Simulation summary

Task: estimate the GGA-PBE result for VCoAg [Imm2] (+1.5% biaxial strain in the (001) plane) (remark: doubtful).
Answer: longest distance from Co to its first shell of neighbours 2.405 Å and strain normal to the (001) plane -1.908 %